According to PBEsol, the (10-10) surface plane of RuV2 (space group P-3m1, #164) (10.9 Å thick film) has a calculated electronic band gap of 0.00 eV.

At the BEEF-vdW level, the (100) surface plane of Co5Cu2 (space group Immm, #71) (6.2 Å thick film) (remark: doubtful: it includes the strain energy of another functional's geometry) shows a surface energy γ of 2.16 J m-2.

At the r2SCAN+SOC level, LaYAgCu (space group P4mm) shows a calculated electronic band gap of 0.00 eV.

According to r²SCAN, a Ca dopant on a Mg site (Ca_Mg) in CMgSc2Sn (space group P2/m, #10) (1-in-6 replacement) has a substitution energy of 0.10 eV.

At the HSE06 level, Ba2CdP2 (space group Cmc21, #36) shows a calculated electronic band gap of 1.31 eV.

At the PBEsol level, HfN6Ti5 (space group P4/mmm, #123) shows an electronic DOS in a window of about ±0.4 eV centered on the Fermi energy of 0.405 states/eV per atom.

At the r2SCAN+D3(BJ)-ATM level, GeS4Si3 (space group Cm, #8) (remark: doubtful: the gap is so narrow that the bands may be inverted) shows a hole conductivity effective mass (directional harmonic mean) of 0.229 m_e.

At the OFR2 level, the (010) surface plane of Rh5Si3 (space group Pbam, #55) (5.1 Å thick film) (remark: doubtful: it includes the strain energy of another functional's geometry) shows a surface energy γ of 2.12 J m-2.

At the PBEsol level, CoNi3TaZr (space group R3m, #160) shows a mass density of 10.88 g/cc, a ⟨d_NN⟩ of 2.517 Å, a lattice parameter along the a axis of 4.771 Å, a c of 11.78 Å, an avg. distance from Co to its 6 NNs of 2.398 Å and an avg. distance from Ni to its 6 NNs of 2.390 Å.

According to rVV10, a N dopant on a S site (N_S) (site 6 of 7) in S7SeTa3W (space group Cm, #8) (1-in-21 replacement) has a substitution energy of 1.37 eV.

According to r²SCAN, the neutral La vacancy (V_La) in Al3LaSi (space group I4mm, #107) (25-atom simulation cell) has an average displacement of first-nearest-neighbor atoms away from the defect site of -0.016 Å and a maximum displacement of a host atom from its unrelaxed position of 0.099 Å.

At the LDA level, the (10-10) surface of MgAu2Ga (space group P63/mmc) (11.4 Å film) (remark: doubtful: it includes the strain energy of another functional's geometry) shows a surface energy γ of 1.68 J m-2.

According to PBEsol+SOC, LaCrS3 (space group Pnma) has a calculated electronic band gap of 0.00 eV.

At the HSE06 level, Al6CoGa2 (space group Immm, #71) (remark: doubtful: it includes the strain energy of another functional's geometry) shows a heat of formation of -0.12 eV/atom.

According to PBEsol, the (11-20) surface plane of AsBiHg (space group R3m, #160) (10.0 Å thick film) has a ⟨d_NN⟩ of 2.780 Å, a height difference between the highest and lowest nuclei in the film of 8.789 Å and a shortest interatomic distance d_min of 2.577 Å.

At the r2SCAN+SOC level, a P dopant on a B site (P_B) in BPt2Sr (space group P3212, #153) (1-in-9 replacement) (remark: doubtful: it includes the strain energy of another functional's geometry) shows a substitution energy of -1.57 eV.

At the rVV10 level, neutral Sb on the Se site (Sb_Se) (next to 1 Al and 2 Sb) in AlSbSe4 (space group C2/m, #12) (vs. pure elements, 36 atoms/cell) shows an E_form of -0.66 eV.

At the OFR2 level, neutral H at an interstitial site (H_i) in AuNNiSr2 (space group P4/mmm, #123) (30-atom simulation cell) shows an electronic DOS in a window of about ±0.4 eV centered on the Fermi energy of 0.497 states/eV per atom.

According to LDA, the (100) surface plane of Mo2V5 (space group C2/m, #12) (9.0 Å thick film) (remark: doubtful: it includes the strain energy of another functional's geometry) has a surface energy γ of 3.28 J m-2.

At the HSE06 level, the (100) surface of ZrPd2Cu (space group Pmmn) (9.1 Å film) shows an electronic DOS in a window of about ±0.2 eV centered on the Fermi energy of 0.435 states/eV per atom.

According to BEEF-vdW, the (100) surface of TiTa2W2Mo4 (space group C2/m) (12.8 Å film) has an electronic DOS in a window of about ±0.2 eV centered on the Fermi energy of 0.783 states/eV per atom.

According to HISS, the (100) surface plane of O6PtSr2Ti (space group I4/m, #87) (11.0 Å thick film) has a calculated electronic band gap of 2.91 eV.

According to r²SCAN, the neutral Zn vacancy (V_Zn) in Ba3Mg4Zn4 (space group I-42m, #121) (33-atom simulation cell) has an average displacement of first-nearest-neighbor atoms away from the defect site of 0.121 Å and a maximum displacement of a host atom from its unrelaxed position of 0.585 Å.

At the LDA level, the (110) surface plane of Ag2O2Pd (space group C2/m, #12) (11.3 Å thick film) shows a calculated minimum vertical band gap of 0.202 eV.